Crystal & Symmetry & System & Theory & Remark & Result \\
\hline
AuAgSn$_2$ & P2$_1$/m & (001) slab, slab thickness = 7.0 Å & HSE06 & - & density of states within about 0.2 eV of the Fermi level 0.375 states/eV per atom \\
IrNiCu$_2$Ag$_3$ & Cm & - & r2SCAN & - & density 11.73 g/cm³; mean distance to the nearest neighbour 2.573 Å; lattice constant a 9.345 Å; lattice constant b 2.689 Å; lattice constant c 7.907 Å; β of the conventional cell 91.30 ° \\
MgLaPd$_2$ & R$\bar{3}$m & (11$\bar{2}$0) slab, slab thickness = 9.0 Å & optB88-vdW & doubtful: it includes the strain energy of another functional's geometry & surface energy 1.27 J/m² \\
LuTeH & P$\bar{6}$m2 & (11$\bar{2}$0) slab, slab thickness = 9.6 Å & HSE06 & - & theoretical band gap 2.11 eV \\
alpha-sodium bichromate & - & $\mathrm{S_{O}}$ (site 1 of 7), 1-in-28 replacement & PBEsol+DMFT & - & largest lasting moment of a d shell in the paramagnet 0.000 μB; largest instantaneous moment of a d shell 1.722 μB \\
NbMoSi$_2$C$_4$ & P3m1 & $\mathrm{Ta_{Mo}}$, 1-in-4 replacement & r2SCAN+SOC & - & substitution energy -1.21 eV \\
Zr$_5$Si$_3$ & Fmmm & $\mathrm{Ge_{Si}}$ (9-fold site), 1-in-12 replacement & LDA & doubtful: it includes the strain energy of another functional's geometry & substitution energy 0.23 eV \\
Hg$_2$Zn$_5$S$_6$Te & R3m & $\mathrm{Bi_{S}}$ (site 2 of 6), 1-in-18 replacement & r2SCAN & doubtful: the moment doesn't fit the electron count, so bands are partly filled on this k-mesh & net spin moment of the cell 0.558 μB; largest spin moment on one atom 0.123 μB \\
ZrV$_4$Mo & F$\bar{4}$3m & $\mathrm{Vac_{Mo}}^{0}$, 24 atoms per supercell, pure elements as reference & r2SCAN & - & formation energy 4.87 eV \\
chalcopyrite CdGeAs2 & I-42d & Nb substituting for Cd, 1 in 10 & r2SCAN+D3(BJ) & - & substitution energy 1.57 eV \\
Ti$_2$Pt$_2$NiCuZn$_2$ & P$\bar{4}$m2 & $\mathrm{V_{Zn}}^{0}$, 32-atom host supercell & HSE12 & - & density of states within about 0.4 eV of the Fermi level 0.482 states/eV per atom \\
Y2CSe & P63/mmc & As substituting for C, 1 in 8 & LDA & - & theoretical gap between filled and empty levels 0.000 eV \\
Zr2Zn3 & Fdd2 & (100) surface, 4.6 Å film & HSE12s & - & work function 4.10 eV \\
AuInBi & P3m1 & $\mathrm{Zn_{In}}$ (site 1 of 3), 1-in-12 replacement & r2SCAN & - & substitution energy 0.16 eV \\
Cu$_4$Al & P2$_1$3 & - & r2SCAN & - & density of states within about 0.4 eV of the Fermi level 0.291 states/eV per atom \\
Zr2N2S & P-3m1 & (11-20) surface, 5.4 Å film & TPSS & doubtful: it includes the strain energy of another functional's geometry & surface energy 1.66 J/m² \\